Calculations on the intermediate in the aqueous cleavage of the Si-O bond of Si(OH)2(O⁻)-OSiH3 (a cluster model of SiO2 in an alkali) by HF2⁻ (3 further explicit waters, etchant at 1 mol/L, associative path; at this point: adduct) with B3LYP-D4/C-PCM (remark: continuum solvation is poor at so high a charge) yield a Si(central)–O(leaving) bond length of 1.777 angstrom, a new Si–F bond length of 1.734 angstrom and an entering group–reaction centre–leaving group bond angle of 178 degrees.

With DFT (r2SCAN), we obtain for vacancy-mediated migration of Co in zirconium nitride (Fm-3m) (N-site substitutional–vacancy pair, vacancy also on the N site) (remark: not checked against measurements; activation energies built on it missed their lab check) an activation energy for migration in three dimensions of 2.99 eV and a highest saddle-point energy for solute jumps, relative to the most stable solute–vacancy pair of 2.50 eV.

Calculations on phosphorus-doped germanium (Fd-3m) with a substitutional dopant concentration of 3.4×10²⁰ cm⁻³ (0.781 at.%) (neutral dopants in a periodic supercell, undoped r2SCAN lattice parameters, without SOC, CBM taken at L) with LAK on r2SCAN geometries (remark: not checked against measurements) yield a Fermi level relative to the conduction band minimum in the rigid-band model of the undoped host with the same number of electrons of 0.271 eV and a D(E_F) for rigid bands of the pure host at matched electron density of 2.1e+21 per eV per cm³.

With LDA on r2SCAN+rVV10 geometries, we obtain for a freestanding (011)-oriented Hf0.5Zr0.5O2 thin film 8 cation layers thick, cut from the ferroelectric orthorhombic Pca2_1 phase (P ∥ c, alternating Hf/Zr planes, 3 HF(ads)/37 Å² on each face) (remark: not checked against measurements; includes the effect of the field from its faces' net charge) a slab energy in excess of the bulk crystal and free HF at 0 K, divided by the total area of both surfaces of -0.929 J/m2 and an E_rel w.r.t. monoclinic P21/c bulk and HF(g) at 0 K of -228.5 meV per cation.